RPA@PBEsol gives Ta4TiNbFe2 [P4/mmm] (remark: doubtful: it includes the strain energy of another functional's geometry) a ΔEf of -0.03 eV/atom.